First-principles data

| Crystal | System | Theory | Remark | Areal density of contacts from the film's Ti to the electrode's Ti [per nm²] | Shortest length of contacts from the film's Ti to the electrode's Ti [Å] | Mean length of contacts from the film's Ti to the electrode's Ti [Å] |
|---|---|---|---|---|---|---|
| short-circuited TiN(001)/PbTiO<sub>3</sub>(001)/TiN(001) heterostructure with PbTiO<sub>3</sub> in the tetragonal P4mm phase | 17 cation planes thick, ending in TiO2, rock-salt TiN strained to fit the film, abrupt single-domain model, at the interface that the polarization points toward | r²SCAN+rVV10 | not checked against measurements; the electrode is strained by up to 8.1% | 26.6 | 2.76 | 2.76 |